4H-SiC channel with a Ga0.9Lu0.1O1.5 dielectric by dielectric-dependent PBE0 (remark: a learned potential made the glass) → calculated gate dielectric bandgap 4.697 eV
SiGe3 channel with an Al0.8Si0.2O1.6 dielectric by dielectric-dependent PBE0 (remark: a learned potential made the glass; this method failed its lab check) → calculated gate dielectric bandgap 7.533 eV
4H-SiC channel with a BN0.39O0.91 dielectric by dielectric-dependent PBE0 (remark: a learned potential made the glass) → calculated gate dielectric bandgap 8.110 eV
GaN channel with a La0.9Ca0.1O1.45 dielectric by dielectric-dependent PBE0 (remark: a learned potential made the glass) → calculated gate dielectric bandgap 4.762 eV
GaN channel with a Hf0.6Be0.4O1.6 dielectric by dielectric-dependent PBE0 (remark: a learned potential made the glass) → calculated gate dielectric bandgap 6.321 eV
4H-SiC channel with a Zr0.6Tm0.4O1.8 dielectric by dielectric-dependent PBE0 (remark: a learned potential made the glass; 4f levels left out) → calculated gate dielectric bandgap 5.937 eV
WSe2 monolayer channel with a Lu0.6Ta0.4O1.9 dielectric by dielectric-dependent PBE0 (remark: a learned potential made the glass; this method failed its lab check) → calculated gate dielectric bandgap 5.944 eV
WSe2 monolayer channel with a Hf0.8Sc0.2O1.9 dielectric by dielectric-dependent PBE0 (remark: a learned potential made the glass; this method failed its lab check) → calculated gate dielectric bandgap 6.232 eV